Q: What does DFT-r2SCAN give for a (110)-oriented surface of Sn2PtRuNb2 (#122) (Sn2PtRuNb2-terminated, with Sn2PtRuNb2 beneath, from the bulk band edges)?
A: The ionization potential is 4.69 eV.

Q: What does DFT-HSE06 give for the (010) surface of thortveitite (Sc2Si2O7) (C2/m) (ending in Sc over 2 O, from the bulk band edges)?
A: The ionization potential is 7.33 eV.

Q: What does DFT-r2SCAN give for a (210)-oriented surface of Ca3BN3 (#123) (terminated by a half layer of Ca2N, with CaBN2 beneath, from the bulk band edges)?
A: The ionization potential is 2.22 eV.

Q: What does DFT-r2SCAN give for a (011)-oriented surface of BaO3 (#41) (terminated by a half layer of O, with a half layer of Ba and O beneath, from the bulk band edges)?
A: The ionization potential is 4.15 eV.

Q: What does DFT-r2SCAN give for a (241)-oriented surface of Ag2CaF4 (#65) (terminated by 2 F, with CaAg2 beneath, from the bulk band edges)?
A: The ionization potential is 6.12 eV.

Task: estimate the DFT-HSE06 result for a (010)-oriented surface of MoSr2O4 (#61) (O-terminated, with Sr beneath, from the bulk band edges).
Answer: ionization potential 2.16 eV

Task: estimate the DFT-r2SCAN result for the (11-20) surface of Mg2InTaO6 (R3) (ending in O over 2 O, from the bulk band edges).
Answer: ionization potential 7.26 eV

Task: estimate the DFT-r2SCAN result for the (001) surface of BaCu2F8 (C2) (ending in F over F, from the bulk band edges).
Answer: ionization potential 9.24 eV

Q: What does DFT-HSE06 give for the (201) surface of ZnGa2SeS3 (P1) (ending in ZnGa2SeS3 over ZnGa2SeS3, from the bulk band edges)?
A: The ionization potential is 6.98 eV.

Task: estimate the DFT-HSE06 result for a (001)-oriented surface of CaLi2GeO4 (#121) (terminated by a half layer of Li, with 2 O beneath, from the bulk band edges).
Answer: ionization potential 6.15 eV

Task: estimate the DFT-HSE06 result for the (0001) surface of SrMnSeO6 (P312) (ending in half a plane of Sr over 3 O, from the bulk band edges).
Answer: ionization potential 4.73 eV

Task: estimate the DFT-r2SCAN result for a (10-10)-oriented surface of InBa3Cl3F6 (#176) (Cl-terminated, with Ba and 2 F beneath, from the bulk band edges).
Answer: ionization potential 6.90 eV

Task: estimate the r²SCAN+rVV10 result for a (010)-oriented surface of Cd3Se2S (#9) (Cd2SeS-terminated, with Cd2SeS beneath, from the bulk band edges).
Answer: ionization potential 6.10 eV

Q: What does r²SCAN+U give for the (0001) surface of Ba3NiNb2O9 (P-3m1) (ending in half a plane of Ni over BaO3, from the bulk band edges)?
A: The ionization potential is 4.63 eV.

Q: What does DFT-HSE06 give for a (001)-oriented surface of ordered Hg0.5Zn0.5Te (#122) (terminated by Zn (out of HgZn), with 2 Te beneath, from the bulk band edges)?
A: The ionization potential is 5.27 eV.

Q: What does DFT-HSE06 give for a (10-17)-oriented surface of LaCaPS (#160) (terminated by a half layer of Ca, with S beneath, from the bulk band edges)?
A: The ionization potential is 4.05 eV.